Calculated properties

PBEsol+D3(BJ) run on ordered MgS0.5Se0.25Te0.25 [Imma, No. 74], P atom occupying a S lattice site (site 1 of 2), site fraction 1/8 finished: calculated widest gap near the Fermi level = 0.530 eV, calculated gap between filled and empty levels = 0.000 eV
HSE06@PBE run on SiPBr [Ima2], Te substituting for Br, 1 in 10 finished: calculated widest gap near the Fermi level = 0.868 eV, calculated gap between filled and empty levels = 0.868 eV, net spin moment of the cell = 1 μB, largest spin moment on one atom = 0.176 μB